NiPt3 [R-3m] | DFT-r2SCAN | unit-cell edge length a 2.735 angstrom | unit-cell parameter c 26.73 angstrom | calculated density 18.53 g cm⁻³ | average nearest-neighbor distance 2.625 angstrom | shortest interatomic contact 2.588 angstrom
NaPbIrH6 [F-43m], Ni substituting for Ir, 1 in 4 | DFT-r2SCAN | unit-cell edge length a 7.395 angstrom | average distance from the impurity site to the 6 nearest atoms 1.557 angstrom | ΔV_atom/V_atom -1.446 %
ZnNiLa2O6 [C2/m] | DFT-r2SCAN | unit-cell edge length a 9.420 angstrom | b 5.425 angstrom | unit-cell parameter c 5.523 angstrom
chalcopyrite silver gallium telluride, Ag-site Fe, 1/8 substitution | DFT-r2SCAN | unit-cell edge length a 6.322 angstrom | unit-cell parameter c 12.17 angstrom | average distance from the impurity site to the 4 nearest atoms 2.646 angstrom | ΔV_atom/V_atom -0.997 %
ZrV3Mo2N6 [P3m1], Cr substituting for Mo (site 1 of 2), 16.7% Cr | DFT-r2SCAN | unit-cell edge length a 2.836 angstrom | unit-cell parameter c 16.45 angstrom | average distance from the impurity site to the 6 nearest atoms 2.112 angstrom | ΔV_atom/V_atom -1.018 %
Bi2AuSm [P4/nmm] | DFT-PBEsol | unit-cell edge length a 4.646 angstrom | unit-cell parameter c 9.661 angstrom | calculated density 12.19 g cm⁻³ | average nearest-neighbor distance 3.107 angstrom | shortest interatomic contact 2.958 angstrom
manganese selenate (MnSeO4) [Pnma], O-site N (2-fold site), with 6.25% nitrogen | DFT-HSE06 (remark: not the ground state) | unit-cell edge length a 9.096 angstrom | b 7.060 angstrom | unit-cell parameter c 5.014 angstrom | average distance from the dopant atom to the nearest neighboring atom 1.670 angstrom | ΔV_atom/V_atom -2.540 %
2H β-CuCNS, Cu-site Li, 1/8 substitution | DFT-r2SCAN | unit-cell edge length a 3.815 angstrom | unit-cell parameter c 10.93 angstrom | average distance from the dopant atom to the nearest neighboring atom 1.903 angstrom | ΔV_atom/V_atom 1.637 %
Pd9NiIn2 [P4/mmm], Ag substituting for Pd (site 3 of 4), 1 in 18 | DFT-PBEsol | unit-cell edge length a 3.973 angstrom | unit-cell parameter c 11.43 angstrom | average distance from the impurity site to the 12 nearest atoms 2.805 angstrom | ΔV_atom/V_atom 0.611 %
y-yttrium disilicate, Si-site B (site 1 of 2), 1/8 substitution | DFT-HSE06 | unit-cell edge length a 5.059 angstrom | b 7.977 angstrom | unit-cell parameter c 7.318 angstrom | average distance from the impurity site to the 4 nearest atoms 1.470 angstrom | ΔV_atom/V_atom -1.101 %
clinopyroxene MgGeO3 [C2/c], Mo substituting for Ge, 1 in 8 | DFT-HSE06 | unit-cell edge length a 9.645 angstrom | b 8.996 angstrom | unit-cell parameter c 5.196 angstrom | average distance from the impurity site to the 4 nearest atoms 1.907 angstrom | ΔV_atom/V_atom 1.295 %
Ag4Cu [I4/m] | DFT-r2SCAN | unit-cell edge length a 6.423 angstrom | unit-cell parameter c 3.925 angstrom | calculated density 10.15 g cm⁻³ | average nearest-neighbor distance 2.800 angstrom | shortest interatomic contact 2.800 angstrom